DFT results

formula & symmetry & case & theory & remark & result & experiment \\
\hline
InSbNb2O8 & C2 & - & MACE-MPA-0 (machine-learned potential) & - & highest zone-centre vibration of the computed cell 700.1 cm⁻¹ & - \\
Al$_2$Ir$_4$WMo & #123 & - & r2SCAN-L & - & density of states within about 0.4 eV of the Fermi level 0.348 states/eV per atom & - \\
tetragonal HfNb$_{2}$Mo intermetallic & P4/mmm & (110) face, 4.6 Å thin film & r²SCAN & - & surface energy 2.19 J/m² & - \\
monoclinic Ga$_{3}$In$_{5}$Se$_{4}$Te$_{4}$ & Cm & $\mathrm{V_{In}}^{0}$ (site 5 of 5), 48-atom simulation cell, with respect to the elemental phases & r2SCAN+D3(BJ) & - & formation energy 3.48 eV & - \\
orthorhombic silicon disulfide & Ibam & - & DSH & - & calculated widest gap near the Fermi level 4.883 eV; calculated gap between filled and empty levels 4.883 eV & - \\
tetragonal GeLaORh & P4/nmm & - & MS0 & - & density of states within about 0.2 eV of the Fermi level 0.268 states/eV per atom & - \\
monoclinic GaTe & C2/m & sheet, 2 layers & DFT-LDA & - & electron effective mass 0.25 electron masses & - \\
Sc4FeRh3 & I4/mmm & (100) surface, 6.7 Å film & r²SCAN & doubtful & surface energy 1.70 J/m² & - \\
Co2Sb3 & R-3c & - & HSE & - & calculated band gap 0.00 eV & - \\
Ba2CoReO6 & Fm-3m & - & GGA-PBEsol & not the ground state & largest spin moment on one atom 2.263 μB & - \\
monoclinic Al$_{2}$Ga$_{6}$N$_{5}$P$_{3}$ & Pm & $\mathrm{Ge_{P}}$ (site 1 of 3), substituted fraction x = 1/6 & r²SCAN & - & lattice constant a 5.984 Å; lattice constant b 3.356 Å; lattice constant c 11.30 Å; mean distance from the doped site to its 4 nearest neighbours 2.328 Å; change in volume per atom 0.473 % & - \\
rutile VO2 & P42/mnm & - & HSEsol & - & calculated band gap 0.00 eV & VO2 (monoclinic): band gap 0.7 eV (semiconducting phase below 68 C) \\
rhombohedral BaCa$_{2}$Mg$_{2}$Sn$_{2}$ intermetallic & R$\bar{3}$m & (10$\bar{1}$1) face, 4.3 Å thin film & GGA-PBEsol & - & work function 3.24 eV & - \\
Ru2Ir2Co & R3m & (11-20) surface, 6.7 Å film & r²SCAN & doubtful & work function 4.50 eV & - \\
MoCu3Te4 & P-43m & I substituting for Te, 1 in 16 & PET-MAD-S 1.6 (machine-learned potential) & - & substitution energy 0.49 eV & - \\
triclinic HHgI & P1 & two-dimensional (2D) nanosheet, 2-layer slab & r2SCAN+D3(BJ) & - & electron affinity 4.22 eV & - \\